crystal & space group & method & result \\
\hline
tetragonal RbKEu2As2 & P4mm, tetragonal & r²SCAN+rVV10 & electron density of states mass 0.48 m_e; effective density of conduction states at 300 K 8.3e+18 per cm³; distance to the next conduction band of its spin 0.19 eV; distance to the conduction bottom of the other spin 0.12 eV; hole mass 34 m_e; hole density of states mass 33 m_e \\
monoclinic Rb2BaZn2O4 & C2/m, monoclinic & r2SCAN & electron density of states mass 0.41 m_e; effective density of conduction states at 300 K 6.5e+18 per cm³; distance to the next conduction band 2.37 eV; hole mass 2.7 m_e; hole density of states mass 5.4 m_e; effective density of valence states at 300 K 3.2e+20 per cm³ \\
KCuPu2Cl8 & P-1 & r²SCAN+rVV10 & electron density of states mass 8.9 m_e; effective density of conduction states at 300 K 6.6e+20 per cm³; distance to the next conduction band of its spin 0.00 eV; distance to the conduction bottom of the other spin 1.64 eV; hole mass 26 m_e; hole density of states mass 9.7 m_e \\
monoclinic KLiMgO2 & C2/m, monoclinic & r2SCAN & electron density of states mass 0.46 m_e; effective density of conduction states at 300 K 7.9e+18 per cm³; distance to the next conduction band 2.11 eV; hole mass 4.5 m_e; hole density of states mass 8.9 m_e; effective density of valence states at 300 K 6.7e+20 per cm³ \\
triclinic Na6PtF12 & P-1, triclinic & r2SCAN & electron density of states mass 17 m_e; effective density of conduction states at 300 K 1.8e+21 per cm³; distance to the next conduction band of its spin 0.30 eV; hole mass 33 m_e; hole density of states mass 19 m_e; effective density of valence states at 300 K 2e+21 per cm³ \\
orthorhombic TlAlSiO4 & Pnma, orthorhombic & r2SCAN & electron density of states mass 0.53 m_e; effective density of conduction states at 300 K 9.8e+18 per cm³; distance to the next conduction band 0.89 eV; hole mass 4.1 m_e; hole density of states mass 6.9 m_e; effective density of valence states at 300 K 4.6e+20 per cm³ \\
monoclinic Ba2CaTc2N6 & C2/m, monoclinic & r2SCAN & electron density of states mass 3.3 m_e; effective density of conduction states at 300 K 1.5e+20 per cm³; distance to the next conduction band 0.61 eV; hole mass 2.6 m_e; hole density of states mass 5.9 m_e; effective density of valence states at 300 K 3.6e+20 per cm³ \\
monoclinic KCuScF6 & C2, monoclinic & r2SCAN & electron density of states mass 17 m_e; effective density of conduction states at 300 K 1.8e+21 per cm³; distance to the next conduction band of its spin 3.36 eV; distance to the conduction bottom of the other spin 3.40 eV; hole density of states mass 19 m_e; effective density of valence states at 300 K 2.1e+21 per cm³ \\
monoclinic Sr3La2UN6 & C2/m, monoclinic & r2SCAN & electron density of states mass 5.1 m_e; effective density of conduction states at 300 K 2.9e+20 per cm³; distance to the next conduction band 0.02 eV; hole mass 1.8 m_e; hole density of states mass 5.6 m_e; effective density of valence states at 300 K 3.3e+20 per cm³ \\
tetragonal Cs2MgBr4 & I4/mmm, tetragonal & r²SCAN+rVV10 & electron density of states mass 0.38 m_e; effective density of conduction states at 300 K 5.8e+18 per cm³; distance to the next conduction band 0.95 eV; hole mass 2.4 m_e; hole density of states mass 4.2 m_e; effective density of valence states at 300 K 2.2e+20 per cm³ \\
triclinic FrCu(SO4)2 & P-1, triclinic & r2SCAN & electron density of states mass 21 m_e; effective density of conduction states at 300 K 2.3e+21 per cm³; hole mass 9.6 m_e; hole density of states mass 12 m_e; effective density of valence states at 300 K 1.1e+21 per cm³; distance to the next valence band 0.01 eV \\
Rb3Cu2Cl7 & Ccce & r²SCAN+rVV10 & electron density of states mass 8.9 m_e; effective density of conduction states at 300 K 6.7e+20 per cm³; distance to the next conduction band of its spin 0.00 eV; hole mass 1.1 m_e; hole density of states mass 1.6 m_e; effective density of valence states at 300 K 5e+19 per cm³ \\
Zn4MnS5 & Cm & r2SCAN & electron density of states mass 0.48 m_e; effective density of conduction states at 300 K 8.5e+18 per cm³; distance to the next conduction band of its spin 0.16 eV; hole mass 2.9 m_e; hole density of states mass 2.4 m_e; effective density of valence states at 300 K 9.5e+19 per cm³ \\
C8H22I6N2Sn2 & C2/c & r²SCAN+rVV10 & electron density of states mass 3.2 m_e; effective density of conduction states at 300 K 1.4e+20 per cm³; distance to the next conduction band 0.27 eV; hole mass 3.0 m_e; hole density of states mass 6.6 m_e; effective density of valence states at 300 K 4.3e+20 per cm³ \\
tetragonal CsTlI2 & P4/mmm, tetragonal & r²SCAN+rVV10 & electron density of states mass 0.43 m_e; effective density of conduction states at 300 K 7e+18 per cm³; distance to the next conduction band 0.48 eV; hole mass 1.0 m_e; hole density of states mass 3.0 m_e; effective density of valence states at 300 K 1.3e+20 per cm³ \\
CsYMnSe3 & Cmcm & r²SCAN+rVV10 & electron density of states mass 4.0 m_e; effective density of conduction states at 300 K 2e+20 per cm³; distance to the next conduction band of its spin 0.02 eV; hole mass 3.9 m_e; hole density of states mass 6.7 m_e; effective density of valence states at 300 K 4.4e+20 per cm³ \\
NiSb2F8 & C2/c & r²SCAN+U & electron density of states mass 17 m_e; effective density of conduction states at 300 K 1.7e+21 per cm³; distance to the next conduction band of its spin 0.00 eV; hole mass 7.5 m_e; hole density of states mass 8.1 m_e; effective density of valence states at 300 K 5.7e+20 per cm³ \\
rhombohedral AgMg2NpO6 & R3, rhombohedral & r2SCAN & electron density of states mass 27 m_e; effective density of conduction states at 300 K 3.5e+21 per cm³; distance to the next conduction band 0.68 eV; hole mass 9.4 m_e; hole density of states mass 22 m_e; effective density of valence states at 300 K 2.5e+21 per cm³ \\
TlTiHF6 & P1 & r2SCAN & electron density of states mass 39 m_e; effective density of conduction states at 300 K 6e+21 per cm³; distance to the next conduction band 0.15 eV; hole mass 2.2 m_e; hole density of states mass 2.4 m_e; effective density of valence states at 300 K 9.2e+19 per cm³ \\
monoclinic C5H4BrCl2CuN & C2/c, monoclinic & r²SCAN+rVV10 & electron density of states mass 20 m_e; effective density of conduction states at 300 K 2.2e+21 per cm³; distance to the next conduction band of its spin 0.00 eV; hole density of states mass 17 m_e; effective density of valence states at 300 K 1.8e+21 per cm³; distance to the next valence band of its spin 0.10 eV \\
hexagonal Cs3Al2H9 & P63/mmc, hexagonal & r2SCAN & electron density of states mass 0.83 m_e; effective density of conduction states at 300 K 1.9e+19 per cm³; distance to the next conduction band 0.00 eV; hole mass 3.7 m_e; hole density of states mass 6.5 m_e; effective density of valence states at 300 K 4.2e+20 per cm³ \\
triclinic C26H30N8O6S2 & P-1, triclinic & r²SCAN+rVV10 & electron density of states mass 8.1 m_e; effective density of conduction states at 300 K 5.8e+20 per cm³; distance to the next conduction band 1.51 eV; hole mass 34 m_e; hole density of states mass 18 m_e; effective density of valence states at 300 K 1.9e+21 per cm³ \\
tetragonal K2MgNiF6 & P4/mmm, tetragonal & r²SCAN+U & electron density of states mass 6.1 m_e; effective density of conduction states at 300 K 3.8e+20 per cm³; distance to the next conduction band of its spin 0.16 eV; hole mass 17 m_e; hole density of states mass 20 m_e; effective density of valence states at 300 K 2.2e+21 per cm³ \\
trigonal RbK3Ru2O8 & P-3m1, trigonal & r2SCAN & electron density of states mass 6.0 m_e; effective density of conduction states at 300 K 3.6e+20 per cm³; distance to the next conduction band of its spin 0.00 eV; hole mass 17 m_e; hole density of states mass 14 m_e; effective density of valence states at 300 K 1.3e+21 per cm³ \\
rhombohedral BaSrNF & R3m, rhombohedral & r2SCAN & electron density of states mass 0.64 m_e; effective density of conduction states at 300 K 1.3e+19 per cm³; distance to the next conduction band 1.22 eV; hole mass 12 m_e; hole density of states mass 34 m_e; effective density of valence states at 300 K 5e+21 per cm³ \\
monoclinic CsAu(SeO4)2 & C2/m, monoclinic & r2SCAN & electron density of states mass 7.5 m_e; effective density of conduction states at 300 K 5.2e+20 per cm³; distance to the next conduction band 3.03 eV; hole mass 5.2 m_e; hole density of states mass 13 m_e; effective density of valence states at 300 K 1.1e+21 per cm³ \\
cubic Tl2SeCl6 & Fm-3m, cubic & r²SCAN+rVV10 & electron density of states mass 1.4 m_e; effective density of conduction states at 300 K 4.1e+19 per cm³; distance to the next conduction band 1.02 eV; hole mass 3.0 m_e; hole density of states mass 10 m_e; effective density of valence states at 300 K 8e+20 per cm³ \\
cubic Rb2LiSbF6 & Fm-3m, cubic & r2SCAN & electron density of states mass 7.6 m_e; effective density of conduction states at 300 K 5.2e+20 per cm³; distance to the next conduction band 0.00 eV; hole mass 3.0 m_e; hole density of states mass 8.9 m_e; effective density of valence states at 300 K 6.7e+20 per cm³ \\
A-La2O3 & - & r2SCAN & electron density of states mass 2.9 m_e; effective density of conduction states at 300 K 1.3e+20 per cm³; distance to the next conduction band 0.80 eV; hole mass 2.4 m_e; hole density of states mass 9.9 m_e; effective density of valence states at 300 K 7.8e+20 per cm³ \\
orthorhombic TiSn3O8 & Immm, orthorhombic & r2SCAN & electron density of states mass 1.5 m_e; effective density of conduction states at 300 K 4.5e+19 per cm³; distance to the next conduction band 0.43 eV; hole mass 1.7 m_e; hole density of states mass 1.6 m_e; effective density of valence states at 300 K 5.2e+19 per cm³ \\
trigonal RbRhTeO6 & P312, trigonal & r2SCAN & electron density of states mass 10 m_e; effective density of conduction states at 300 K 8.1e+20 per cm³; distance to the next conduction band of its spin 0.07 eV; hole mass 7.0 m_e; hole density of states mass 6.2 m_e; effective density of valence states at 300 K 3.8e+20 per cm³ \\
tetragonal KInBrCl & P4mm, tetragonal & r²SCAN+rVV10 & electron density of states mass 0.68 m_e; effective density of conduction states at 300 K 1.4e+19 per cm³; distance to the next conduction band 0.67 eV; hole mass 0.35 m_e; hole density of states mass 0.55 m_e; effective density of valence states at 300 K 1e+19 per cm³ \\